Calculated properties

Task: estimate the DFT (PBEsol) result for Fe₂Ni₂N [Cmmm].
Answer: heat of formation -0.02 eV/atom

Task: estimate the PBE+U result for CuCoMn₃O₆ [R3̄c].
Answer: heat of formation -1.40 eV/atom

Q: What does rev-vdW-DF2 give for HfSn3S7Se [P3m1] (remark: doubtful: it includes the strain energy of another functional's geometry)?
A: The heat of formation is -0.73 eV/atom.

Task: estimate the DFT (PBE) result for SrCa₂Pd₃O₆ [Cmmm].
Answer: heat of formation -1.59 eV/atom